DFT results

An O atom (bonded to 1 In, 1 Ga and 2 Zn; 2.74 Å from the defect) at an O vacancy holding one H (charge +1; as H on metal; the missing O was bonded to 2 Ga and 2 Zn; nearest metals Zn at 1.7 Å, Ga at 1.7 Å, Ga at 2.3 Å, Zn at 2.6 Å and Zn at 3.6 Å) in InGaZnO4 with an amorphous structure was studied in DFT-r2SCAN (remark: not checked against measurements; a learned potential made the glass; without the cell's charged background, about 0.2 eV higher per unit of positive charge; with the core hole its sign may differ), where its initial-state O 1s core-level binding energy shift relative to the O average in the defect-free film equals 0.38 eV and its defect-induced initial-state shift in the O 1s binding energy of the same atom equals -0.20 eV.